{"formula": "a 6-atom W cluster on bare monoclinic WO3(001)", "case": "lowest heaped or upright form", "xc": "r2SCAN+rVV10", "shortest intracluster W–W distance [Å]": 2.33, "minimum distance to surface O atoms [Å]": 1.98, "cluster charge by Bader (QTAIM) partitioning [e]": 2.79, "μ_spin(cluster), Hirshfeld [μB]": 0.9, "cluster–support adhesion energy, E_adh (gas-phase cluster fixed in the adsorbed geometry as reference, positive for binding) [eV]": 12.09}
{"formula": "W_5 on hydroxylated m-HfO2(-111) (2.3 terminal and 2.3 bridging OH groups per nm²)", "case": "energetically preferred flat adsorption geometry", "xc": "r2SCAN+rVV10", "remark": "the flat form isn't level", "shortest intracluster W–W distance [Å]": 2.29, "minimum distance to surface O atoms [Å]": 2.09, "cluster charge by Bader (QTAIM) partitioning [e]": 0.96, "μ_spin(cluster), Hirshfeld [μB]": 1.7, "cluster–support adhesion energy, E_adh (gas-phase cluster fixed in the adsorbed geometry as reference, positive for binding) [eV]": 8.07}